First-principles data

Within DFT-r2SCAN, Ca2Pd5Zn2Sb (P4/mbm) is found to have a hyperbolic spectral bandwidth Δ(ħω) of 0.00 eV and an average interband dielectric loss factor ε″ over the 800–2500 nm band of 37. BaCu4Si2 (Cmmm) was studied in DFT-r2SCAN, where its hyperbolic spectral bandwidth Δ(ħω) equals 0.00 eV and its average interband dielectric loss factor ε″ over the 800–2500 nm band equals 16. CaFe2Al (Pmma) was studied in DFT-r2SCAN, where its hyperbolic spectral bandwidth Δ(ħω) equals 0.00 eV and its average interband dielectric loss factor ε″ over the 800–2500 nm band equals 32. Within DFT-r2SCAN, MgAg8In2 (C2/m) is found to have a hyperbolic spectral bandwidth Δ(ħω) of 0.00 eV and an average interband dielectric loss factor ε″ over the 800–2500 nm band of 32. Within DFT-r2SCAN, CaMgAuAl (Amm2) is found to have a hyperbolic spectral bandwidth Δ(ħω) of 0.00 eV and an average interband dielectric loss factor ε″ over the 800–2500 nm band of 35. CaNi2Zn2 (I4/mmm) was studied in DFT-r2SCAN, where its hyperbolic spectral bandwidth Δ(ħω) equals 0.00 eV and its average interband dielectric loss factor ε″ over the 800–2500 nm band equals 47. LaPd8Al4 (I4/mmm) was studied in DFT-r2SCAN, where its hyperbolic spectral bandwidth Δ(ħω) equals 0.00 eV and its average interband dielectric loss factor ε″ over the 800–2500 nm band equals 40. Ti5Al2Sn (I4/mmm) was studied in DFT-r2SCAN, where its hyperbolic spectral bandwidth Δ(ħω) equals 0.00 eV and its average interband dielectric loss factor ε″ over the 800–2500 nm band equals 44.